Computed values

Within r2SCAN+D3(BJ), InGaSeTe in P3m1 (-1% biaxial strain in the (0001) plane) is found to have a lowest optical-branch frequency at the BZ center (negative for an imaginary mode) of 16.02 cm-1.